DFT results

crystal  space group  case  theory  E_surf [J/m2]
La2O2Te  I4/mmm  (001) surface  r²SCAN  0.7
(001) orthorhombic CaLaRu₂Ge₂ surface  Pmma, No. 51  -  r²SCAN  0.4
(105) orthorhombic Sc₅AsSe₄ surface  Immm, No. 71  -  r²SCAN  0.5
Tm3Ru2  I4/mmm  (001) surface  r²SCAN  0.7